rhombohedral Bi (space group R-3m), (10-11) surface, 14.8 Å film
functional: PBE
remark: doubtful
density of states within about 0.2 eV of the Fermi energy: 0.326 states/eV per atom

C54 TiGe2 (space group Fddd), (001) surface, 8.7 Å film
functional: optB88-vdW
density of states within about 0.2 eV of the Fermi energy: 0.923 states/eV per atom

HfGeZrTiO8 (space group C2), neutral O vacancy (next to 1 Ti), 24-atom cell, from the pure elements
functional: PBEsol
remark: doubtful: it relaxed to a cell whose proportions differ from the given one's by over 8%
defect formation enthalpy ΔH$_f$: 5.9 eV

zinc-blende aluminum arsenide(110) slab (space group F-43m, #216), thickness t = 10.1 Å
functional: rSCAN
remark: doubtful: it includes the strain energy of another functional's geometry
surface energy per unit area: 0.9 J m⁻²